Computed values

## B at the (10-11)[1-210] symmetric tilt grain boundary in hcp Ru, one solute atom per 0.66 nm²
r²SCAN results
remark: this method missed its lab check
segregation energy at the most stable site, relative to an interstitial site in bulk Ru (negative = favorable segregation): -0.52 eV